Calculated properties

the surface reaction IrH(PF3)* → Ir(PF3)* + H* on the Si-terminated IrSi(011) surface (axes b < a < c) was studied in optB88-vdW//rev-vdW-DF2 (remark: the same calculation in rev-vdW-DF2 missed its lab check), where its activation energy from the adsorbed reactant equals 0.91 eV. Sb-doped 4H-SiC (P6₃mc, 1.3×10²¹ cm⁻³, 2.78% of Si sites substituted) (periodic array of neutral dopants, site beside 4 C (quasi-cubic), at the undoped r2SCAN lattice, site symmetry 3m, no spin-orbit coupling) was studied in r2SCAN (remark: not checked against measurements; another form is close in energy, and other methods may prefer it), where its doped-to-undoped band velocity ratio at the Fermi surface, corrected for supercell band folding equals 0.99, its unfolded-band spectral weight at kF equals 97 %, its contribution of antimony orbitals to the band on the Fermi surface (FS) equals 7.7 % and its contribution of the replaced host atom to the band at the Fermi surface before doping equals 1.9 %. The Al-vacancy pair (Al_{Si}–v_{C}) in 4H-silicon carbide (4H polytype, charge 0, spin 1/2, on the hexagonal site of C and the quasi-cubic site of Si, about Cs symmetry, nucleus: Si with 4 C at 1.88 to 1.89 Å, 6.27 Å from the atom with the most spin, mean of 2 alike) was studied in HSE06 (remark: the isotropic part lacks core polarization), where its isotropic HFCC of ²⁹Si equals -15.6 MHz and its anisotropic ²⁹Si hyperfine constant b (A∥ = a + 2b) equals -1.13 MHz. A gain peak (mostly the twist of NH2 bonded to two Si) in the infrared difference spectrum (after less before, reacting groups only, field normal to the surface, 20 cm-1 line width) of the step N-H* + MoCl5 → N-MoCl4* + HCl on NH2/NH-terminated β-Si3N4(0001) (6.0 NH2 nm⁻², 6.0 NH nm⁻²) (1.5 nm² cell) was studied in r2SCAN+rVV10 (remark: not checked against measurements; the product may have lower forms), where its per-cell gain in infrared absorption intensity, given as that of one equally tall line equals 73 km/mol. Within r2SCAN+rVV10, the reaction InCl3(g) → InCl2* + Cl* (dissociative adsorption; the two halves go to neighbouring atoms of two dimers in one row) at whichever two nearby dimer atoms give the lowest path (bare Si and bare Si) on clean Si(001) 2×1 (2.36 nm² cell) (remark: other bonds change too; the saddle covers only a later part of the step; the saddle may be that of another motion) is found to have a R(In-Si) in the transition-state geometry, new bond of 2.59 Å, a R(Cl-Si) in the transition-state geometry, new bond of 2.08 Å, a d(In–Cl) at the TS (bond cleaved) of 4.40 Å and a lower bound on ν_imag at the transition state of 12 1/cm. An O atom (bonded to 2 In and 1 Zn; 3.57 Å from the defect) at an O vacancy (charge 0; the missing O was bonded to 2 In and 1 Zn; nearest metals In at 1.3 Å, In at 2.2 Å, Zn at 2.8 Å, Ga at 3.2 Å and In at 3.5 Å) in non-crystalline In–Ga–Zn oxide with [In]:[Ga]:[Zn] = 3:1:1 was studied in r2SCAN (remark: such values missed their lab check; a learned potential made the glass; includes a lasting rearrangement of the glass), where its oxygen-17 quadrupolar coupling C_Q equals 4.13 MHz and its asymmetry parameter η of the electric field gradient tensor equals 0.58. Within HSE06, interstitial F in a stack of orthorhombic Hf0.5Zr0.5O2 between TiN(111) electrodes (1.1 Å from the electrode's outer plane at interface 1, 6.3×10¹³ per cm²) (remark: one site in one model; run without spin) is found to have an electrons donated by the defect to the electrode (Bader) of -0.41 and a Q_Bader(F) of -0.85 e. Within HSE06-D3//r2SCAN+rVV10, AlMe3 adsorbed on the bare (111) surface of Cu2O (coverage 0.81 per nm², reacted: split into AlCH3 (on O), CH3 (on O) and CuCH3O (with CuO from the surface, unbound), 2 Al-C bonds opened) (remark: not checked against measurements; counts from the monomer, though the vapour can be largely dimers; other products may be lower) is found to have a reactive chemisorption energy, gas-phase reference (negative = exothermic) of -4.22 eV. Within HSE06 + transition-state theory with r2SCAN prefactors, oxygen vacancy (V_O) in amorphous indium gallium zinc oxide with In:Ga:Zn = 2:1:1 (171-atom sample no. 1) (remark: a learned potential made the glass; not checked against measurements; corrected for the glass's own relaxation) is found to have a log D (base 10, D in cm²/s) at 100 °C with EF pinned at the CBM and trapping in the 0 charge state of -20.2, a log D (base 10, D in cm²/s) at 200 °C with EF pinned at the CBM and trapping in the 0 charge state of -16.0, a log D (base 10, D in cm²/s) at 300 °C with EF pinned at the CBM and trapping in the 0 charge state of -13.3 and a log D (base 10, D in cm²/s) at 400 °C with EF pinned at the CBM and trapping in the 0 charge state of -11.4. A C atom (in C6H15InN; bonded to 3 H and N; one of 2 alike) of reacted (3-dimethylaminopropyl)dimethylindium (split into C6H15InN (on O) and CH3 (on In)) on bare amorphous InGaZnO4 (coverage 0.86 per nm²) was studied in r2SCAN ΔSCF on r2SCAN+rVV10 geometries (remark: not checked against measurements; one small patch, and a learned potential made the glass; other products may be lower), where its core-level C 1s binding-energy shift (relative to C bonded to 3 H and N in gaseous InMe2(dmp)) equals 0.03 eV, its initial-state part of the C 1s shift (relative to C bonded to 3 H and N in gaseous InMe2(dmp)) equals 0.98 eV and its final-state (screening) part of the C 1s shift (relative to C bonded to 3 H and N in gaseous InMe2(dmp)) equals -0.95 eV. CH3CC adsorbed on the Al-terminated (110) surface of γ-TiAl was studied in rev-vdW-DF2, where its minimum bond length from adsorbed-species carbon to surface titanium equals 2.04 Å, its minimum bond length from adsorbed-species carbon to surface aluminum equals 2.06 Å, its max. C-C bond length (adsorbate) equals 1.52 Å and its longest intra-adsorbate C-H bond length equals 1.11 Å. gaseous SnCl(OEt) (name: chloro(ethoxo)tin) was studied in binary-encounter-Bethe (BEB) theory on Hartree-Fock orbitals with an ωB97M-V threshold (remark: not checked against measurements), where its k_ion (Maxwellian electrons, kBT = 2 eV) equals 3.1e-16 m³/s, its k_ion (Maxwellian electrons, kBT = 3 eV) equals 2.7e-15 m³/s, its k_ion (Maxwellian electrons, kBT = 5 eV) equals 1.8e-14 m³/s and its k_ion (Maxwellian electrons, kBT = 10 eV) equals 9.5e-14 m³/s. acetylacetone (enol) adsorbed on hydroxylated bixbyite In2O3(111), with 3.4 bridging OH per nm² (coverage 0.56 per nm², intact) was studied in r2SCAN+rVV10 (remark: at best metastable, as a reacted form is lower in r2SCAN+rVV10; a bond of the surface opens), where its surface deformation energy equals 1.54 eV, its ΔE_def of the adsorbate equals 2.16 eV, its interaction energy of adsorbate and substrate frozen in their adsorbed geometries equals -5.02 eV and its nonlocal correlation contribution to the adsorption energy (dispersion) equals -0.61 eV. I incorporated on the P sublattice (I_{P}) in InP (indium(III) phosphide) was studied in r2SCAN+rVV10, where its Bader charge on I for defect charge state q = +2 equals -0.46 e. Within HSE06 on r2SCAN+rVV10 geometries, a free-standing (110) slab of tetragonal (P42/nmc) Hf0.5Zr0.5O2 with 6 cation layers (indexed on a 3.6 × 3.6 × 5.2 Å cell, Hf and Zr in alternate planes, with 2 HF taken up on each face per 26 Å² cell) (remark: this method missed its lab check; it may have no barrier to the lower form; sensitive to the arrangement of H; only metastable; the k-mesh can miss a band edge) is found to have an ionization energy from the bulk VBM averaged over both surfaces of 8.29 eV. Within ωB97M-V//ωB97X-D3(BJ), an intermediate of the gas-phase ligand exchange Cu(acac)2 + AlH3 → CuH(acac) + AlH2(acac) (doublet, with both the old and the new bonds; acac: acetylacetonate) (remark: not checked against measurements) is found to have a relative enthalpy ΔH at 298 K (isolated reactants taken as zero) of -124.9 kJ mol⁻¹.